Simulation summary

r2SCAN predicts that an antimony atom occupying a tellurium lattice site (site 1 of 2) in Ag2Ga2STe3 in C2 (substituted fraction x = 1/12) has an a-axis lattice constant of 12.94 angstrom, a unit-cell edge length b of 6.305 angstrom, a lattice parameter c of 6.133 angstrom, an average of the 4 shortest interatomic distances from the doping site of 2.690 angstrom and a lattice volume change on a per-atom basis of -0.117 %. N12 predicts that a (10-10) slab of PtAl4Si in R-3m (thickness t = 6.1 Å) has an electron work function of 4.08 eV. r2SCAN predicts that a (100) slab of Be2HgZn3S6 in C2 (thickness t = 5.6 Å) has a calculated direct gap Eg,dir of 2.684 eV. LDA gives a neutral zinc antisite on the iridium site in ZrIr2Zn in Fm-3m (periodic cell with 32 atoms) a DOS within ~0.4 eV of EF of 0.278 states/eV per atom. LDA gives a (001) slab of Mn4GeS8 in F-43m (thickness t = 9.3 Å) an electron work function of 5.00 eV. r2SCAN predicts that Co4Ni3Pt2Cu in Cm has a magnetic moment per atom of 1.07 μ_B/atom. PBEsol gives the (110) surface of CrRh4 in I4/m (4.2 Å film) an electron work function of 4.65 eV. PBEsol predicts that PtSeTe in P21/m has a DOS within ~0.2 eV of EF of 0.352 states/eV per atom. r2SCAN+SOC gives a rhodium atom occupying a titanium lattice site (3-fold site) in epsilon-TiO (substituted fraction x = 1/18) a substitution energy of 3.92 eV. vdW-DF-cx gives Hf4Ti4NiPd3 in Pm (remark: doubtful: it includes the strain energy of another functional's geometry) an energy of mixing ΔE_mix (reference states: HfTiNi and HfTiPd, both in space group Pnma) of 1.862 meV per atom. r2SCAN gives a nitrogen atom occupying a sulfur lattice site (site 5 of 8) in Mg3Zn5S8 in P3m1 (substituted fraction x = 1/24) (remark: doubtful) a substitution energy of 3.67 eV. HSE06 predicts that a boron atom occupying a carbon lattice site (next to 6 V) in VTaCSi in P-3m1 (substituted fraction x = 1/8) has a DOS within ~0.4 eV of EF of 0.262 states/eV per atom. r2SCAN predicts that BaPt4Si4 in I4/m has an atomic volume of 18.5 A^3/atom. r2SCAN predicts that C substituting for O in Ba2LaRuO6 in R-3 (1 in 18) (remark: not the ground state) has an a-axis lattice constant of 6.072 angstrom, a lattice parameter c of 14.93 angstrom, an avg. dopant–NN distance of 1.679 angstrom and a lattice volume change on a per-atom basis of 1.442 %. MACE-MPA-0+D3(BJ) (machine-learned potential) predicts that the neutral cadmium vacancy (site 1 of 2) in Cd2Zn3S5 in Cm (vs. pure elements, 30 atoms/cell) has an energy of formation of 3.00 eV. HSE06 predicts that Ti2TaNbAl10Hg2 in Pmm2 (far pair) (remark: doubtful: it includes the strain energy of another functional's geometry) has a binding energy Eb of the defect pair (negative for attraction) of -0.816 eV. HSE06 predicts that the (100) surface of Ir2CoNi in I-4m2 (7.2 Å film) has a DOS within ~0.2 eV of EF of 0.434 states/eV per atom, a spin polarization near the Fermi level of -5.91 % and a largest local spin magnetic moment μ_spin of 2.229 μB. PBEsol predicts that a mercury atom occupying an aluminum lattice site (4-fold site) in Ba5Al5Sn in P-6m2 (substituted fraction x = 1/20) has a DOS within ~0.4 eV of EF of 0.490 states/eV per atom. WC predicts that BaSrHfS4 in P21/m (remark: doubtful: it includes the strain energy of another functional's geometry) has a formation energy per atom of -2.06 eV atom⁻¹. LDA predicts that a ruthenium atom occupying an iridium lattice site (8-fold site) in Ir2PtNiAl4 in P4mm (substituted fraction x = 1/8) (remark: doubtful: it includes the strain energy of another functional's geometry) has a substitution energy of 0.20 eV. PBEsol gives neutral oxygen in an interstitial position in VMo5Ge2 in P-4m2 (periodic cell with 32 atoms) a DOS within ~0.4 eV of EF of 0.514 states/eV per atom. HSE06 gives the neutral platinum vacancy in BaPt4In in F-43m (periodic cell with 24 atoms) a DOS within ~0.4 eV of EF of 0.327 states/eV per atom. r2SCAN+rVV10 predicts that HgZnTe2 in Pmn21 has a formation energy per atom of -0.33 eV atom⁻¹. HSE06 predicts that a (10-10) slab of Ca2PbBr6 in P-31m (thickness t = 18.9 Å) has a calculated direct gap Eg,dir of 4.561 eV.